Simulation summary

Compound  Symmetry  Theory  Result
KTl2BrF2  P21/m  r²SCAN+rVV10  volume 25.2 A^3/atom
CsNa(NH<sub>2</sub>)<sub>2</sub>  P3<sub>2</sub>21, trigonal  r²SCAN  effective mass of electrons 0.44 mₑ
Cu<sub>4</sub>TeSe<sub>2</sub>S  I-4, tetragonal  r²SCAN  spectral position of the reflectivity minimum 480 nm; reflectance at the dip minimum 9 %
TiNb<sub>2</sub>Ge<sub>2</sub>  P4/mbm, tetragonal  r²SCAN  mean Ti Bader volume 11.7 Å³; mean Nb Bader volume 16.4 Å³; mean Ge Bader volume 18.8 Å³
ZrTiZnIn  P4mm, tetragonal  r²SCAN  interband contribution to ε<sub>2</sub> at 3 eV 13; interband contribution to ε<sub>2</sub> at 5 eV 13
CaY<sub>2</sub>Se<sub>4</sub>  Imma, orthorhombic  r²SCAN+rVV10  elastic constant C<sub>11</sub> 99.3 GPa; elastic constant C<sub>12</sub> 32.0 GPa; elastic constant C<sub>13</sub> 18.6 GPa; elastic constant C<sub>22</sub> 78.8 GPa; elastic constant C<sub>23</sub> 18.9 GPa; elastic constant C<sub>33</sub> 120 GPa
Pt5AgGe  P4/mmm  r²SCAN  volume-specific absorption cross-section σ<sub>abs</sub>/V of a small sphere in H₂O (400–700 nm) 17 μm²/μm³; volume-specific absorption cross-section σ<sub>abs</sub>/V of a small sphere in H₂O (700–1350 nm) 3.9 μm²/μm³
Ca<sub>2</sub>Mg<sub>3</sub>Pt<sub>2</sub>In  Cm, monoclinic  r²SCAN  volume 22.6 A^3/atom
ScCu<sub>6</sub>Ga<sub>4</sub>  P-6m2, hexagonal  r²SCAN  volume-specific absorption cross-section σ<sub>abs</sub>/V of a small sphere in H₂O (400–700 nm) 16 μm²/μm³; volume-specific absorption cross-section σ<sub>abs</sub>/V of a small sphere in H₂O (700–1350 nm) 4.5 μm²/μm³
Ba<sub>2</sub>NpS<sub>6</sub>  P4<sub>2</sub>/nmc, tetragonal  r²SCAN+rVV10 shifted to the HSE06 gap  n(0) 2.44; ε<sub>∞</sub> 5.93; RI at 589 nm 2.74; Δn(λ → ∞) 0.136; birefringence Δn at 589 nm 0.256; photon energy at which the direct absorption coefficient reaches 1 μm⁻¹ 2.28 eV
ThAu<sub>2</sub>P<sub>2</sub>  P-3m1, trigonal  r²SCAN  r2SCAN-calculated gap in the absence of spin-orbit effects 0.41 eV
GeSi<sub>2</sub>P<sub>4</sub>  P-42m, tetragonal  r²SCAN  Si–P nearest-neighbor distance 2.28 angstrom; Ge–P nearest-neighbor distance 2.35 angstrom
MgPd<sub>4</sub>Ga<sub>2</sub>Al  R-3m, rhombohedral  r²SCAN  elastic constant C<sub>11</sub> 230 GPa; elastic constant C<sub>12</sub> 117 GPa; elastic constant C<sub>13</sub> 94.2 GPa; elastic constant C<sub>33</sub> 217 GPa; elastic constant C<sub>44</sub> 37.5 GPa; elastic constant C<sub>14</sub> -21.1 GPa
Cu<sub>7</sub>Ag  R-3m, rhombohedral  r²SCAN  Cu–Cu nearest-neighbor distance 2.51 angstrom; Ag–Ag nearest-neighbor distance 2.61 angstrom
C<sub>11</sub>H<sub>21</sub>N<sub>2</sub>O<sub>5</sub>P  P2<sub>1</sub>, monoclinic  r²SCAN+rVV10  m<sub>h</sub>* along b 14 mₑ; hole effective mass at 9° from the normal to the bc plane 21 mₑ
Yb2NpO6  P42/mnm  r²SCAN+U  volume 14.2 A^3/atom